Calculated properties

Compound  Symmetry  Functional  Debye temperature from elastic constants [K]
Lu3Te2SeH3  R32  vdW-DF-cx  329.2